Calculated properties

[r²SCAN] cubic Pt6SmZr [Fm-3m, No. 225] (remark: 4f moments left out): net magnetic moment μ = 0.00 μ_B/atom
[r²SCAN] monoclinic N32NiTa15Zn8 [C2, No. 5]: calculated band gap = 0.00 eV
[r²SCAN] orthorhombic Ga2Sb2Sc5 [Cmce, No. 64]: volume per atom = 22.2 Å3/atom
[r²SCAN] BaZnO2 [P3121]: Eb (hydrogenic donor) = 40.8 meV, effective donor Bohr radius aD = 13.0 Å, ε_static (point-charge screening) = 13.6
[r²SCAN] tetragonal O19Sc20(120) [I4/m, No. 87]: surface formation energy = 1.10 J m⁻²
[r²SCAN] Cu5Ge2Se7 [C2]: volume per atom = 21.3 Å3/atom
[r2SCAN, under hydrostatic pressure] β-magnesium molybdate: B (hydrostatic compression) = 92 GPa
[r²SCAN] SrPd3In2 [P6/mmm]: K0 = 93 GPa
[r²SCAN] orthorhombic CuHoIr [Imma, No. 74] (remark: 4f moments left out): net magnetic moment μ = 0.00 μ_B/atom
[r2SCAN+rVV10] BaSn3O4 [P21/c]: elastic shear modulus = 18 GPa, Young's modulus of elasticity = 45 GPa
[r2SCAN+rVV10] Sn2Te3 [Pnma]: formation energy = -0.19 eV per atom
[r²SCAN] rhombohedral AsCuGeTe [R3m, No. 160]: K0 = 63 GPa
[r²SCAN] tetragonal AcAu2Cd4 [P4_2/mnm, No. 136]: elastic shear modulus = 20 GPa, Young's modulus of elasticity = 56 GPa
[HSE06+D3] hexagonal LiNSn [P6_3mc, No. 186]: volume per atom = 14.0 Å3/atom
[r²SCAN] trigonal N4O2Zr9(10-12) [P-3c1, No. 165]: surface formation energy = 1.99 J m⁻²
[r²SCAN] trigonal O6ScTa2(10-11) [P321, No. 150]: surface formation energy = 1.26 J m⁻²
[r²SCAN] tetragonal Mo4Nb2W3(114) [I4/mmm, No. 139]: E_vac − EF = 4.00 eV
[r2SCAN+U] melilite-type Ba2Ge2MnO7: K0 = 78 GPa
[r²SCAN] rhombohedral Al3FeY2 [R-3m, No. 166]: net magnetic moment μ = 0.43 μ_B/atom
[r²SCAN] hexagonal Pd3PrZn2(10-11) [P6/mmm, No. 191]: surface formation energy = 1.39 J m⁻²
[r²SCAN] Cu5Si2S7 [Cc]: elastic shear modulus = 35 GPa, Young's modulus of elasticity = 93 GPa
[r²SCAN] rhombohedral Ca2Rh3Si [R-3m, No. 166]: volume per atom = 17.1 Å3/atom
[r²SCAN] tetragonal Hf2Si4Ti3 [P4_12_12, No. 92]: K0 = 158 GPa
[HSE] orthorhombic BiInS2Se [Pnma, No. 62]: formation energy = -0.51 eV per atom